Calculated properties

| crystal | symmetry | method | E_form [eV per atom] |
|---|---|---|---|
| GaIn2AsSb2 | P3m1 | DFT-LDA | -0.1 |